Calculated properties

* amorphous In-Ga-Zn oxide (In:Ga:Zn = 3:1:1), In atom (with a share of the trapped electrons; neighbours O at 2.22, 2.25, 2.29 and 2.44 Å; nearest metal Ga at 2.60 Å; 2.46 Å from the defect) at an O vacancy holding one H (charge -1; as H on metal; the missing O was bonded to 4 In; nearest metals In at 2.2 Å, In at 2.3 Å, In at 2.5 Å, In at 2.6 Å and Ga at 3.5 Å): HSE06 on r²SCAN geometries (remark: such values missed their lab check, which had only other elements; a learned potential made the glass; it may ionize in a larger cell; metals trap two of the electrons, and in HSE06 such forms are almost never as stable as charge +1; the sign means little, as η is near 1) ¹¹⁵In NQCC (C_Q) -418 MHz, quadrupolar asymmetry parameter η<sub>Q</sub> 0.87
* amorphous In-Ga oxide (In:Ga = 2:1), In atom (bonded to 5 O; 3.04 Å from the defect) at interstitial H (charge -1; as H on metal; nearest metals In at 1.7 Å, Ga at 2.6 Å, In at 2.8 Å, In at 3.0 Å and In at 3.4 Å): DFT (r2SCAN) (remark: such values missed their lab check, which had only other elements; a learned potential made the glass; usually not the lowest form at this charge; includes a lasting rearrangement of the glass) ¹¹⁵In NQCC (C_Q) -223 MHz, quadrupolar asymmetry parameter η<sub>Q</sub> 0.68
* amorphous In-Ga-O with In:Ga = 3:1, In atom (bonded to 5 O; 2.82 Å from the defect) at interstitial H (charge -1; as H on metal; nearest metals In at 1.8 Å, In at 2.1 Å, In at 2.3 Å, In at 2.8 Å and In at 3.5 Å): DFT (r2SCAN) (remark: such values missed their lab check, which had only other elements; a learned potential made the glass; usually not the lowest form at this charge) ¹¹⁵In NQCC (C_Q) -164 MHz, quadrupolar asymmetry parameter η<sub>Q</sub> 0.27
* a-InGaZnO<sub>4</sub> model prepared by cooling at 3 K/ps, In atom (bonded to 5 O; 2.84 Å from the defect) at an O vacancy holding two H (charge +2; as one H on metal and a hydroxyl; the missing O was bonded to 2 In and 2 Zn; nearest metals In at 2.1 Å, In at 2.1 Å, Zn at 2.2 Å, Zn at 2.5 Å and Ga at 3.4 Å): DFT (r2SCAN) (remark: such values missed their lab check, which had only other elements; a learned potential made the glass) ¹¹⁵In NQCC (C_Q) 265 MHz, quadrupolar asymmetry parameter η<sub>Q</sub> 0.06
* amorphous In2O3, In atom (bonded to 4 O; to 5 O without the defect; 2.30 Å from the defect) at an O vacancy (charge 0; the missing O was bonded to 4 In; nearest metals In at 1.9 Å, In at 2.1 Å, In at 2.3 Å, In at 2.8 Å and In at 3.9 Å): HSE06 on r²SCAN geometries (remark: such values missed their lab check, which had only other elements; a learned potential made the glass; the structure isn't a minimum in HSE06; it may ionize in a larger cell) ¹¹⁵In NQCC (C_Q) -240 MHz
* amorphous In-Zn-O with In:Zn = 5:1, In atom (bonded to 5 O at 2.07 to 2.29 Å), defect-free, quenched sample 4: HSE06 on r²SCAN geometries (remark: such values missed their lab check, which had only other elements; a learned potential made the glass; the sign means little, as η is near 1) ¹¹⁵In NQCC (C_Q) -144 MHz
* amorphous In-Zn oxide (In:Zn = 2:1), In atom (with a share of the trapped electrons; neighbours O at 2.13, 2.18, 2.20 and 2.23 Å; nearest metal In at 2.85 Å; 1.86 Å from the defect) at an O vacancy holding one H (charge -1; as H on metal; the missing O was bonded to 3 In; nearest metals In at 1.9 Å, In at 2.0 Å, In at 2.7 Å, Zn at 3.0 Å and Zn at 3.1 Å): LAK on r²SCAN geometries (remark: such values missed their lab check, which had only other elements; a learned potential made the glass; it may ionize in a larger cell; metals trap two of the electrons, and in HSE06 such forms are almost never as stable as charge +1) ¹¹⁵In NQCC (C_Q) -178 MHz, quadrupolar asymmetry parameter η<sub>Q</sub> 0.12
* amorphous In-Ga-O with In:Ga = 1:1, In atom (bonded to 5 O; 2.71 Å from the defect) at interstitial H (charge -1; as a hydroxyl; nearest metals Ga at 2.5 Å, In at 2.5 Å, In at 2.7 Å, In at 2.7 Å and In at 2.8 Å): DFT (r2SCAN) (remark: such values missed their lab check, which had only other elements; a learned potential made the glass; it may ionize in a larger cell; metals trap two of the electrons, and in HSE06 such forms are almost never as stable as charge +1; includes a lasting rearrangement of the glass) ¹¹⁵In NQCC (C_Q) 178 MHz, quadrupolar asymmetry parameter η<sub>Q</sub> 0.24
* amorphous oxide with a metal composition of In:Ga:Zn = 3:2:1, In atom (bonded to 6 O at 2.09 to 2.30 Å), defect-free, quenched sample 4: HSE06 on r²SCAN geometries (remark: such values missed their lab check, which had only other elements; a learned potential made the glass) ¹¹⁵In NQCC (C_Q) -173 MHz
* amorphous In-Ga-Zn oxide (In:Ga:Zn = 5:1:6), In atom (bonded to 5 O; 3.54 Å from the defect) at two interstitial H from a split H2 (charge 0; as one H on metal and a hydroxyl; the metals nearest to either H are Zn at 1.7 Å, Zn at 1.8 Å, In at 2.7 Å, Zn at 2.7 Å and Zn at 2.7 Å): DFT (r2SCAN) (remark: such values missed their lab check, which had only other elements; a learned potential made the glass) ¹¹⁵In NQCC (C_Q) 181 MHz, quadrupolar asymmetry parameter η<sub>Q</sub> 0.27
* amorphous oxide with a metal composition of In:Ga:Zn = 2:3:1, In atom (bonded to 4 O; to 5 O without the defect; 3.43 Å from the defect) at interstitial H (charge +1; as a hydroxyl; nearest metals Ga at 2.4 Å, In at 2.5 Å, Ga at 2.5 Å, Ga at 2.8 Å and Ga at 3.0 Å): DFT (r2SCAN) (remark: such values missed their lab check, which had only other elements; a learned potential made the glass; includes a lasting rearrangement of the glass; the sign means little, as η is near 1) ¹¹⁵In NQCC (C_Q) 153 MHz, quadrupolar asymmetry parameter η<sub>Q</sub> 0.93
* amorphous oxide with a metal composition of In:Ga:Zn = 10:1:1, In atom (with a share of the trapped electrons; neighbours O at 2.17, 2.17, 2.21 and 2.22 Å; nearest metal In at 2.96 Å; 1.8 Å from the defect) at an O vacancy holding one H (charge -1; as H on metal; the missing O was bonded to 3 In; nearest metals In at 1.8 Å, In at 2.2 Å, In at 2.2 Å, In at 2.9 Å and In at 3.6 Å): DFT (r2SCAN) (remark: such values missed their lab check, which had only other elements; a learned potential made the glass; it may ionize in a larger cell; metals trap two of the electrons, and in HSE06 such forms are almost never as stable as charge +1) ¹¹⁵In NQCC (C_Q) 249 MHz, quadrupolar asymmetry parameter η<sub>Q</sub> 0.65
* amorphous oxide with a metal composition of In:Ga:Zn = 4:1:1, In atom (bonded to 4 O at 2.00 to 2.10 Å), defect-free, quenched sample 7: HSE06 on r²SCAN geometries (remark: such values missed their lab check, which had only other elements; a learned potential made the glass) ¹¹⁵In NQCC (C_Q) 212 MHz
* amorphous In-Ga-O with In:Ga = 1:2, In atom (with a share of the trapped electrons; neighbours O at 2.11, 2.13, 2.16 and 2.30 Å; nearest metal In at 2.77 Å; 2.87 Å from the defect) at interstitial H (charge -1; as a hydroxyl; nearest metals Ga at 2.4 Å, Ga at 2.4 Å, Ga at 2.5 Å, Ga at 2.7 Å and In at 2.9 Å): LAK on r²SCAN geometries (remark: such values missed their lab check, which had only other elements; a learned potential made the glass; metals trap two of the electrons, and in HSE06 such forms are almost never as stable as charge +1; includes a lasting rearrangement of the glass; the sign means little, as η is near 1) ¹¹⁵In NQCC (C_Q) -210 MHz, quadrupolar asymmetry parameter η<sub>Q</sub> 0.84
* amorphous oxide with a metal composition of In:Ga:Zn = 1:2:1, In atom (with a share of the trapped electrons; neighbours O at 2.14, 2.22, 2.27, 2.42 and 2.45 Å; nearest metal Zn at 3.02 Å; 3.4 Å from the defect) at an O vacancy holding one H (charge -1; as H on metal; the missing O was bonded to 2 In, 1 Ga and 1 Zn; nearest metals Zn at 1.9 Å, In at 2.3 Å, In at 2.3 Å, Ga at 2.5 Å and In at 3.4 Å): LAK on r²SCAN geometries (remark: such values missed their lab check, which had only other elements; a learned potential made the glass; it may ionize in a larger cell; metals trap two of the electrons, and in HSE06 such forms are almost never as stable as charge +1; the sign means little, as η is near 1) ¹¹⁵In NQCC (C_Q) 173 MHz, quadrupolar asymmetry parameter η<sub>Q</sub> 0.89
* amorphous In-Zn-O with In:Zn = 1:2, In atom (bonded to 4 O; to 5 O without the defect; 2.13 Å from the defect) at an O vacancy (charge 0; the missing O was bonded to 2 In and 1 Zn; nearest metals In at 1.6 Å, Zn at 1.6 Å, In at 2.1 Å, Zn at 2.9 Å and Zn at 3.2 Å): LAK on r²SCAN geometries (remark: such values missed their lab check, which had only other elements; a learned potential made the glass) ¹¹⁵In NQCC (C_Q) 238 MHz